DFT results

Q: What does r²SCAN give for SnNb3 in Pm-3n (on the lattice of Mo3Sn)?
A: The density of states N(E) averaged over approximately EF ± 0.2 eV is 1.256 states/eV per atom.

Task: estimate the GGA-PBEsol result for NiRhHg3Mg in C2/m.
Answer: mean atomic volume 19.6 Å3/atom

Task: estimate the GGA-PBEsol result for Au3PSSe3 in Cm.
Answer: lowest zone-center optical phonon frequency (negative if imaginary) 16.30 cm⁻¹

Task: estimate the PBEsol+D3(BJ) result for ZnCdMgTe2Se in C2.
Answer: reciprocal of the direction-averaged inverse hole effective mass 0.297 m_0 and enthalpy of mixing ΔH_mix from the Imm2 end members MgCdZnSe3 and MgCdZnTe3 13.25 meV per atom

Task: estimate the GGA-PBEsol result for Ni4PtZr in F-43m (at 7.5 GPa).
Answer: density of states N(E) averaged over approximately EF ± 0.2 eV 1.018 states/eV per atom

Q: What does rev-vdW-DF2 give for GaCuPdBa in R3m?
A: The bulk modulus B is 54 GPa.

Q: What does SCAN+rVV10 give for Pd2Co2Sr3BaN2 in Fmmm?
A: The density of states N(E) averaged over approximately EF ± 0.2 eV is 0.391 states/eV per atom.

Q: What does GGA-PBEsol give for GaFe5 in Cmmm (+1.6% biaxial strain in the (001) plane, other dimensions held) (remark: without LO-TO splitting)?
A: The highest optical phonon frequency at Γ is 302 cm⁻¹.